First-principles data

At the hybrid DFT (HSE06) level, SnPbCd2Br4I4 [No. 2] (+2.25% biaxial strain in the (100) plane) shows an average electron effective mass of 0.37 m_0.
At the r2SCAN+D3(BJ) level, S [No. 15] (-1.5% biaxial strain in the (100) plane) shows an average electron effective mass of 0.76 m_0.
At the HSE12s+SOC level, C6H8Cl2N2Pd [No. 13] shows an average electron effective mass of 1.64 m_0.
At the DFT (LDA) level, Pb3S2Se [C2/c] (remark: doubtful: the gap is so narrow that the bands may be inverted) shows an average electron effective mass of 0.11 m_0.
According to DFT (r2SCAN), MnZnF4 [No. 2] (remark: not the ground state) has an average electron effective mass of 0.47 m_0.
At the HSE06+D3 level, α-WCl6 (+4.5% shear strain between [1-100] and [11-20]) (remark: doubtful) shows an average electron effective mass of 1.35 m_0.
At the hybrid DFT (HSE06) level, Y5AgSe8 [No. 82] shows an average electron effective mass of 0.90 m_0.
At the DFT (r2SCAN) level, Cs2SeS2 [No. 36] (-1% uniaxial strain along [001]) shows an average electron effective mass of 0.62 m_0.